With optB88-vdW, we obtain for ordered Mg0.4Cd0.6S0.6Se0.4 (R3m) (-1.5% equibiaxial strain in (0001)) an elastic strain energy of 3.337 meV per atom and an avg. in-plane stress (+ = tension) of -1.351 GPa.
With r²SCAN+SOC, we obtain for Ru5Ge (P2/m) a mean atomic volume of 14 Å³/atom.
With r2SCAN, we obtain for Mo3Pb (Pm-3n) a mean atomic volume of 17 Å³/atom.
With HSE06+D3(BJ), we obtain for Hf3S2Se3Te (P3m1) (-2.4% (0001) biaxial strain, out-of-plane dimension fixed) a density of states N(E) averaged over approximately E_F ± 0.2 eV of 0.140 states/eV per atom, an elastic strain energy of 12.82 meV per atom and an avg. in-plane stress (+ = tension) of -3.525 GPa.